First-principles data

compound	system	theory	remark	result
freestanding (001)-oriented Hf0.5Zr0.5O2 thin film 6 cation layers thick, cut from the ferroelectric orthorhombic Pca2_1 phase	polar axis c, Hf and Zr in alternate planes, 1×2 cell, with 2 × (OH⁻ added on the positive face and H⁺ added on the negative face), doped with 1 Y for Hf and 1 interstitial H per 53 Å² cell, dopants in the outermost cation layer at the polarization's positive face	r2SCAN+rVV10	not checked against measurements; includes a lasting rearrangement of the host	mean effective coordination number (ECoN) of Y 4.8; mean Y bond distance 2.239 angstrom; mean Y Bader charge 2.25 e; d_min(Y–H) 4.73 angstrom; average change in the vectors between bonded atoms far from any dopant 0.01 angstrom
isolated GaN(0001) slab of 7 cation planes built from the P6_3mc wurtzite phase	2×2 periodicity with 3 × (OH⁻ on the positive-polarization face + H⁺ on the negative-polarization face), Y_Ga doping of 1 per 35 Å² cell in the outermost cation layer at the positive-polarization face	r2SCAN+rVV10	not checked against measurements	mean effective coordination number (ECoN) of Y 5.7; mean Y bond distance 2.328 angstrom; mean Y Bader charge 2.19 e; average change in the vectors between bonded atoms far from any dopant 0.00 angstrom